{"formula": "gaseous La(SiMe3)Cl2", "case": "name: dichloro(trimethylsilyl)lanthanum", "xc": "ωB97M-V//ωB97X-D3(BJ)", "portion of the vertically ionised orbital falling outside the shells occupied in the free atoms [%]": 5, "RMS radius of the vertically ionized orbital [angstrom]": 1.9}